aqueous oxidation of the Si-B bond of SiH2(OH)-BH3⁻ (a cluster model of boron-doped silicon) by H2SO5, 3 extra explicit H2O, preassociated etchant at 1 mol/L, multistep oxidation by ωB97M-V/SMD//B3LYP-D4 (remark: this method missed its lab check) → product-complex free energy at 25 °C, referenced to the free reactants -495.1 kJ/mol
α-cristobalite SiO<sub>2</sub>(101) slab bearing 4.9 single silanols (≡Si-OH) per square nanometer of surface, band of the Mo-C stretch of C bonded to Mo and O (one mode per cell) at the reacting site after the step Mo(CO)6 → Mo(CO)5* + CO, cell covering 1.6 square nanometres by r2SCAN+rVV10 (remark: not checked against measurements; the product may have lower forms) → infrared band strength per cell for out-of-plane polarisation 0.2 km/mol
non-crystalline In–Ga–Zn oxide with [In]:[Ga]:[Zn] = 4:1:1, O atom (bonded to 2 In, 1 Ga and 1 Zn at 1.98 to 2.25 Å), defect-free, melt-quenched sample 5 by LAK on r2SCAN geometries (remark: such values missed their lab check; a learned potential made the glass; the sign means little, as η is near 1) → nuclear quadrupole coupling constant C_Q of ¹⁷O -2.39 MHz
cubic gallium(III) arsenide, W in an interstitial position (W<sub>i</sub>), N↑ − N↓ equivalent to 2 μB at q = +2 and 1 μB at q = +1 by HISS + one-dimensional multiphonon theory with HSE06 coupling (remark: from an extrapolated curve; such values missed their lab check badly, and real capture can be far faster) → hole trapping cross-section at 300 K, direct multiphonon mechanism, trap charge +1 before capture 2.5e-20 cm²